Calculated properties

1. molybdenum mononitride (MoN) (Pnma), Nb diffusion by exchange with a vacancy, replacing molybdenum, paired with a molybdenum vacancy, with b < c < a: r2SCAN Bader charge on Nb in the most stable configuration 1.96 e, μ(Nb) in the lowest-energy state 0 μB, relaxation volume in the lowest-energy state -3.4 Å3, nearest niobium-nitrogen separation in the lowest-energy state 2.11 Å, nearest niobium-molybdenum separation in the lowest-energy state 2.63 Å
2. RuTi (Pm-3m), Nb diffusion by exchange with a vacancy, replacing ruthenium, with a ruthenium-site vacancy as its partner: r2SCAN (remark: a structure wasn't relaxed in its final electronic state) Bader charge on Nb in the most stable configuration -0.28 e, μ(Nb) in the lowest-energy state 0 μB, relaxation volume in the lowest-energy state 0.7 Å3, nearest niobium-titanium separation in the lowest-energy state 2.66 Å, nearest niobium-ruthenium separation in the lowest-energy state 3.10 Å
3. Nb atom occupying an Ru site in amorphous Ru80P20, averaged over the different sites: r2SCAN (remark: a learned potential made the glass) Bader charge of Nb 1.36 e, Bader region volume of the Nb atom 12.3 Å3, local magnetic moment of Nb 0 μB, distance between Nb and the closest atom 2.56 Å
4. hafnium(IV) carbide (HfC) (Fm-3m), Nb diffusion by exchange with a vacancy, replacing hafnium, with a hafnium-site vacancy as its partner: r2SCAN Bader charge on Nb in the most stable configuration 1.76 e, μ(Nb) in the lowest-energy state 0 μB, relaxation volume in the lowest-energy state -0.4 Å3, nearest niobium-carbon separation in the lowest-energy state 2.09 Å